formula; case; functional; remark; result
InGaZnO4 in the amorphous state; O atom (bonded to 1 In, 1 Ga and 2 Zn at 1.84 to 2.30 Å), quenched sample no. 1, free of defects; r2SCAN with semicore states; "such values missed their lab check; a learned potential made the glass"; electric quadrupole coupling constant C_Q of the O-17 nucleus -3.56 MHz
hafnon (HfSiO4); silicon vacancy (V_Si), spin-polarized, total moment 4 μB at charge state +2 and 3 μB at charge state +1, not the lowest-energy structure but a metastable one at charge state +1; HSE06 hybrid DFT; "the same atoms are lower as another defect; such energies were too low in their lab check"; "photon energy of vertical emission on electron capture at charge +2, if radiative 5.55 eV; vertical excitation energy from the VBM to the defect level, initial charge state +2 1.70 eV"